crystal, symmetry, case, theory, remark, result
wet-etch step in which aqueous H2O2 breaks the Al-O bond of the Al2O3 cluster model AlF2(H2O)-OAl(OH)2(H2O) while keeping its own O-O bond, -, "extra explicit waters: 3, etchant: 1 M, path: new group binds to the metal first", r²SCAN-D4/SMD//B3LYP-D4, "this method missed its lab check; includes the metal's uptake of water; the metal may hold too few waters; forms with a further bridge, which can be much lower, were left out", "ΔG of the reactant complex vs. separated reactants (25 °C) -45.6 kJ/mol; Gibbs free energy at 25 °C of intermediate Int1 (after the metal binds a new ligand other than water, before bond cleavage) referenced to the infinitely separated reactants -39.8 kJ/mol; ΔG‡ of TS2 (2 H transfers) measured from the separated reactants at 25 °C -23.7 kJ/mol; second-intermediate free energy referenced to the free reactants (bond not yet broken, entering group other than water bonded to the metal, 25 °C) -36.2 kJ/mol; Gibbs free energy change from the isolated reactants to transition state 3 (aluminum–oxygen bond scission) at 25 °C 10.0 kJ/mol"
"Si(100)-(2×1), with one H on each dimer atom", -, "N atom (in NO; bonded to O, and to 2 Si of the surface) of reacted NO (inserted into a surface Si-Si bond), coverage 0.85 per nm²", r²SCAN on r²SCAN+rVV10 geometries, "other products may be lower; less sure, as electrons probably drifted into a level that the hole pulls down", "Bader charge of N with the core hole (hole charge included) -1.01 e; N local magnetic moment (spin part, with core hole) 0.10 μ_B; change in adsorbate Bader electron population from the ground state to the core-hole state (overestimates electron transfer) 0.67"
vacant O site in amorphous In–Ga–Mg oxide (In:Ga:Mg = 1:1:1), -, "mean across sites, EF at CBM, reservoir ½O2", DFT-r2SCAN, a learned potential made the glass; not checked against measurements, charged-state formation energy (q = +2) 4.14 eV
amorphous In-Ga oxide (In:Ga = 1:5), -, "O atom (of a hydroxyl; neighbours Ga at 1.84 Å (which has 4 O), In at 2.10 Å (6 O); H at 0.987 Å; 0.99 Å from the defect) at interstitial H (charge -1; as a hydroxyl; nearest metals Ga at 2.2 Å, In at 2.6 Å, Ga at 2.8 Å, Ga at 2.8 Å and Ga at 3.1 Å)", LAK ΔSCF on r²SCAN geometries, "a learned potential made the glass; metals trap two of the electrons, and in HSE06 such forms are almost never as stable as charge +1; includes a lasting rearrangement of the glass; without the cell's charged background, about 0.2 eV higher per unit of positive charge", O 1s core-level shift (CLS) from the mean O binding energy in the pristine film 0.63 eV
a-InGaO (In:Ga = 2:1), -, "O atom (bonded to 4 In; 3.77 Å from the defect) at an O vacancy (charge 0; the missing O was bonded to 3 In and 1 Ga; nearest metals In at 2.0 Å, In at 2.1 Å, In at 2.1 Å, Ga at 2.3 Å and Ga at 4.0 Å)", HSE06 on r²SCAN geometries, such values missed their lab check; a learned potential made the glass; it may ionize in a larger cell, ¹⁷O C_Q -2.10 MHz
oxidation of Si(SiH3)2F-H at its Si-H bond by H2O2 with added NH3 in aqueous solution (cluster model of Si), -, "1 mol dm⁻³ preassociated etchant, 3 further water molecules treated explicitly, oxidation in more than one elementary step", PBE0-D3(BJ)/SMD//B3LYP-D4, this method missed its lab check, Δ‡G at 25 °C (greatest increase from the reactants or any preceding local minimum) 51.2 kJ/mol; log10 of the per-bond transition state theory rate in s⁻¹ at 25 °C with 1 M preformed etchant complex 3.8
MgO, Fm-3m, "Ni on Mg's site, net spin 2 μB at charge 0 and 1 μB at charge -1", HISS, such values missed their lab check, photoluminescence linewidth at 0 K for recombination of a valence-band hole with the defect in charge state -1 0.76 eV
galena (PbS), Fm-3m, Mn on Pb's site, DFT-HSE06, this method missed its lab check, only thermodynamically stable charge state 0.00 e
reaction Si3H8* → SiH3SiH2* + SiH3* on Si-terminated tetragonal WSi2(112) precovered with 14.5 F per nm², -, slab cell with a surface area of 1.24 nm², rev-vdW-DF2, "this method missed its lab check on clean surfaces' barriers; the surface itself rearranges; the layer rearranges into a lower form than its reference; the layer has a lower arrangement that the search missed; counts from the reactant's rearranged layer; may include a further rebuilding of the surface; a lower path may have been missed; only an estimate, as no saddle converged", "ETS − EIS, with the adsorbed reactant as initial state 2.46 eV"
hafnium dioxide, -, "Hf primary knock-on atom (PKA), m-phase (baddeleyite), a < b < c, β = 99°, 7 oxygen neighbours, supercell of 192 atoms at 0 K, launched along [-1 -0.09 0.02], 47° from pointing at a bonded neighbour, closest approach of the path line 0.8 Å to the O atom 3.5 Å ahead, single 51.4 eV recoil event", DFT-r2SCAN, not checked against measurements, stored energy E_stored of the displacement damage after structural relaxation 11.92 eV
amorphous SiO2 surface bearing 4.1 OH groups per nm², -, "reaction O-H* + O-SbCl2* → (O)2SbCl* + HCl (later ligand exchange; following O-H* + SbCl3 → O-SbCl2* + HCl; the grafted Sb is bonded to one O of the surface), in-plane supercell area 1.45 nm²", transition-state theory on ωB97M-V//r²SCAN+rVV10, r2SCAN+rVV10 missed its lab check on barriers; one patch of a glass that a learned potential made; this method's largest rise lies between other states, log10(k/s⁻¹) at 100 °C 0.7; log10(k/s⁻¹) at 200 °C 3.0; log10(k/s⁻¹) at 300 °C 4.6; log10(k/s⁻¹) at 400 °C 5.7
amorphous InGaZnO_x (In/Ga/Zn molar ratio 2/1/1), -, O atom (of those within 4 Å) whose 1s level changes most at an O vacancy (charge 0), HSE06 on r²SCAN geometries, such values missed their lab check; a learned potential made the glass; some sites may ionize in a larger cell; some sites include a lasting rearrangement of the glass, "mean absolute ¹⁷O NQCC (C_Q) of 33 oxygen sites 3.35 MHz; ¹⁷O C_Q magnitude (min of 33 sites) 1.81 MHz; 33-site maximum of the magnitude of C_Q = eQV_zz/h for O-17 6.22 MHz; SD (1σ) of abs(C_Q) for ¹⁷O over 33 sites 1.24 MHz; site-averaged ¹⁷O quadrupolar coupling magnitude abs(C_Q) over 6 sites bonded to 2 In, 1 Ga and 1 Zn 2.98 MHz"
gas-phase ligand-exchange reaction WOF4 + GeH4 → WH(O)F3 + GeH3F, -, -, transition-state theory with Eckart tunneling on r²SCAN-D4//ωB97X-D3(BJ), not checked against measurements, log10(k∞/cm³ molecule⁻¹ s⁻¹) at 100 °C -28.7; log10(k∞/cm³ molecule⁻¹ s⁻¹) at 200 °C -25.4; log10(k∞/cm³ molecule⁻¹ s⁻¹) at 300 °C -23.2; log10(k∞/cm³ molecule⁻¹ s⁻¹) at 400 °C -21.7
amorphous In-Ga-Zn oxide (In:Ga:Zn = 2:1:3), -, "O atom (bonded to 1 In and 3 Zn; 3.16 Å from the defect) at interstitial H (charge +1; as a hydroxyl; nearest metals Zn at 2.3 Å, Zn at 2.5 Å, Zn at 2.5 Å, Zn at 2.6 Å and Ga at 2.8 Å)", HSE06 on r²SCAN geometries, such values missed their lab check; a learned potential made the glass, ¹⁷O C_Q -1.66 MHz
a-InGaZnO4 terminated by OH at an areal density of 6.9 nm⁻², -, "band of the symmetric C-H stretch of CH3 bonded to Al (one mode per cell) at the reacting site before the step O-AlMe(OiPr)* + H2O → O-Al(OH)(OiPr)* + CH4 (earlier: AlMe2(OiPr) monomer binds at O-H and loses Me as CH4), 1.2 nm² per periodic cell", r²SCAN+rVV10, "such values missed their lab check in r2SCAN+rVV10; one small patch, and a learned potential made the glass", "harmonic frequency 3003 1/cm; anharmonic frequency (Morse estimate) 2875 1/cm; harmonic freq. (deuterated, H → D) 2157 1/cm"
a-InGaO (In:Ga = 1:2), -, "O atom (bonded to 3 Ga; 3.14 Å from the defect) at an O vacancy holding two H (charge +2; as one H on metal and a hydroxyl; the missing O was bonded to 2 In and 1 Ga; nearest metals Ga at 1.9 Å, In at 2.3 Å, In at 2.4 Å, In at 3.4 Å and Ga at 3.5 Å)", LAK on r²SCAN geometries, such values missed their lab check; a learned potential made the glass; includes a lasting rearrangement of the glass, ¹⁷O C_Q 5.10 MHz